Crystal, Symmetry, Case, Functional, Remark, Result
tetragonal Sr2IrCuO6, I4/m, -, r2SCAN, not the ground state, N(E) within ~0.2 eV of E_F 0.201 states/eV per atom; spin polarization near the Fermi level -3.86 %; highest spin magnetic moment among all atomic sites 1.294 μB
Y3GeTe2, C2/m, "Hf substituting for Y (site 2 of 2), 1 in 18", rev-vdW-DF2, doubtful: it includes the strain energy of another functional's geometry, substitutional energy 1.9 eV
(10-10)-oriented hexagonal dihafnium selenide surface, P63/mmc, film 11.8 angstroms in thickness, PET-OMat-S (machine-learned potential), -, specific surface energy 1.8 J/m²
orthorhombic Sc4N2Te3, Pnma, -, GW (G₀W₀@r2SCAN), -, calculated maximum gap around the Fermi energy 2.156 eV; calculated gap between the highest occupied and lowest unoccupied levels 2.156 eV